DFT results

Rh5PtB6 (space group R32), +1% biaxial strain in the (0001) plane by DFT (PBEsol) → strain normal to the (0001) plane -1.529 %